## trigonal CdTe$_2$Zn in P3m1, -2% uniaxial deformation along [11$\bar{2}$0]
rev-vdW-DF2 results
average electron effective mass: 0.05 m0

## ReNb3S4Se4 in P3m1
r²SCAN results
near-Fermi-level density of states (DOS, window half-width ≈ 0.4 eV): 0.654 states/eV per atom

## Bi2FeAlSe6 in R3
GGA-PBEsol results
total magnetic moment per atom: 0.5 μB per atom

## Br$_2$Mn, sheet
r2SCAN0 results
maximum spin magnetic moment on a single atom: 4.616 μ_B

## monoclinic Mo$_2$N$_3$W in C2/m, sheared by +3.6% between the [100] and [010] axes
LDA results
calculated band gap E$_g$: 0.0 eV

## monoclinic Co$_2$IrRh in Cm, +1% uniaxial deformation along [010]
GGA-PBEsol results
lattice constant a: 8.572 Å
lattice constant b: 2.649 Å
cell length c: 4.386 Å
calculated density: 14.03 g/cc
average nearest-neighbor distance: 2.524 Å
shortest center-to-vertex distance in the Rh coordination polyhedron: 2.530 Å

## rhombohedral CSiTiW in R3m
PET-MAD-S 1.6 (machine-learned potential) results
shear modulus (VRH average): 96.22 GPa
Hill-averaged Young's modulus: 249.1 GPa
second-order elastic constant C$_{11}$: 297.2 GPa
second-order elastic constant C$_{12}$: 123.2 GPa
second-order elastic constant C$_{13}$: 156.8 GPa
second-order elastic constant C$_{33}$: 367.9 GPa

## w-AlN
PBE+D3(BJ) results
polycrystalline P-wave velocity: 10.50 km s⁻¹
speed of sound (shear waves, polycrystal): 6.144 km s⁻¹
Debye temperature from elastic constants: 929.6 K
experimental value: longitudinal speed of sound = 10400 m/s, or 10.4 km/s (single crystal, thickness extensional mode), transverse speed of sound = 6360 m/s, Debye temperature = 903 K (hexagonal, from elastic constants, from single-crystal elastic constants)

## orthorhombic C$_4$GeSn$_5$ in Imm2
LDA results
volume per atom: 17 Å^3/atom

## monoclinic NbO$_{10}$P$_2$Ta in Pm
GGA-PBEsol results
volume per atom: 12 Å^3/atom

## tetragonal InLi$_2$Sb in P4/mmm, (001) plane strained biaxially by +0.8%
SCAN results
remark: doubtful: the k-mesh, or the interpolation on it, may be too coarse
volume per atom: 20 Å^3/atom

## rhombohedral Bi, +1.5% uniaxial deformation along [1$\bar{1}$00]
GGA-PBEsol results
lattice constant a: 4.569 Å
cell length c: 11.56 Å
calculated density: 10.06 g/cc
average nearest-neighbor distance: 3.075 Å
shortest center-to-vertex distance in the Bi coordination polyhedron: 3.075 Å
first-shell Bi bond distance (max.): 3.458 Å
experimental value: unstrained Bi (native bismuth, R-3m): density = 9.8 g/cm³; unstrained Bi (rhombohedral, R-3m): a = 4.55, c = 11.862 Å